First-principles data

Mg2HgCdS4 (I-42m) by r2SCAN, averaged at 300 K, over all directions -> average hole effective mass 1.10 m_0
spinel ZnGa2O4 by r2SCAN+rVV10, averaged at 300 K -> average hole effective mass 2.05 m_0
Ag16Hg7PdGe8S32 (P1) by r2SCAN, without spin-orbit coupling, averaged at 300 K, over all directions -> average hole effective mass 4.75 m_0
ZnBe3Se4 (I-42m) by r2SCAN+rVV10, without spin-orbit coupling, averaged at 300 K, over all directions -> average hole effective mass 0.58 m_0
GeSi2O6 (C2/c) by r2SCAN+rVV10, averaged at 300 K -> average hole effective mass 2.86 m_0
CaO (P63/mmc) by r2SCAN, averaged at 300 K, over all directions -> average hole effective mass 1.54 m_0
La2NiHfO6 (P2_1/c) by r2SCAN+U+rVV10, without spin-orbit coupling, averaged at 300 K, over all directions -> average hole effective mass 10.74 m_0
Zn2Be8Se7S3 (P2) by r2SCAN+rVV10, without spin-orbit coupling, averaged at 300 K, over all directions -> average hole effective mass 0.60 m_0
Li2TeO4 (P2_1/c) by r2SCAN+rVV10, averaged at 300 K -> average hole effective mass 2.12 m_0
NaYS2 (R-3m) by r2SCAN+rVV10, without spin-orbit coupling, averaged at 300 K, over all directions -> average hole effective mass 1.15 m_0
AlGeSbO6 (P4_2nm) by r2SCAN+rVV10, averaged at 300 K -> average hole effective mass 1.38 m_0
W18O53(O2) (P-1) by r2SCAN, averaged at 300 K, over all directions -> average hole effective mass 7.89 m_0
MgZnO2 (Pmc2_1) by r2SCAN+rVV10, averaged at 300 K -> average hole effective mass 2.78 m_0
Mg9Zn2O10(OH)F (P2/m) by r2SCAN+rVV10, averaged at 300 K -> average hole effective mass 3.25 m_0
CuMgBeAlS4 (P2_1/c) by r2SCAN, averaged at 300 K, over all directions -> average hole effective mass 2.91 m_0
KNa2NbS4 (P-42_1c) by r2SCAN+rVV10, without spin-orbit coupling, averaged at 300 K, over all directions -> average hole effective mass 2.32 m_0
Zn2SiO4 (I-42d) by r2SCAN, averaged at 300 K, over all directions -> average hole effective mass 5.18 m_0
ZnBeS2 (Pna2_1) by r2SCAN, averaged at 300 K, over all directions -> average hole effective mass 1.06 m_0
SrSnF6 (P-31c) by r2SCAN, averaged at 300 K, over all directions (remark: or more) -> average hole effective mass 50.00 m_0
Ag2BeSiSe2S2 (Pc) by r2SCAN+rVV10, without spin-orbit coupling, averaged at 300 K, over all directions -> average hole effective mass 0.79 m_0
Ba6WH6O6 (R-3) by r2SCAN+rVV10, without spin-orbit coupling, averaged at 300 K, over all directions -> average hole effective mass 0.89 m_0
Li2MgGeS4 (I-4) by r2SCAN, averaged at 300 K, over all directions -> average hole effective mass 2.17 m_0
GeAs2O7 (Pnn2) by r2SCAN+rVV10, averaged at 300 K -> average hole effective mass 7.75 m_0
Y2AgGaO5 (P31m) by r2SCAN, averaged at 300 K, over all directions -> average hole effective mass 3.53 m_0
Cd(OH)Cl (R3m) by r2SCAN+rVV10, averaged at 300 K -> average hole effective mass 2.82 m_0
NaAlS2 (I-42d) by r2SCAN, averaged at 300 K, over all directions -> average hole effective mass 1.71 m_0
MgSnF6 (R-3) by r2SCAN, averaged at 300 K, over all directions -> average hole effective mass 12.05 m_0
Mg(OH)F (P-3m1) by r2SCAN+rVV10, averaged at 300 K -> average hole effective mass 5.09 m_0
TlGaF6 (R-3) by r2SCAN+rVV10, averaged at 300 K -> average hole effective mass 4.07 m_0
Be6CdH12 (R-3) by r2SCAN+rVV10, without spin-orbit coupling, averaged at 300 K, over all directions -> average hole effective mass 1.79 m_0
SbO(AsO4) (Pnma) by r2SCAN+rVV10, averaged at 300 K -> average hole effective mass 3.44 m_0
ScSbO4 (I4_1/a) by r2SCAN+rVV10, averaged at 300 K -> average hole effective mass 1.84 m_0